- SrCl2 (strontium chloride), (010) thin film, about 13 Å thick, with F for the outermost Cl: PBE electron affinity 1.48 eV
- tetragonal SnSi4Ge5 in I-4m2, substitutional B impurity at the Si site (site 1 of 2), 1 in 12: PBE energy of substitution 0.86 eV
- In3Al2GaSe4Te2, isolated sheet: r2SCAN electron effective mass m* 0.23 m_0
- tetragonal ReMoO6 in P4/nmm, substitutional Ta impurity at the Re site, 1 in 4: r2SCAN+SOC DOS within ~0.4 eV of E_F 0.145 states/eV per atom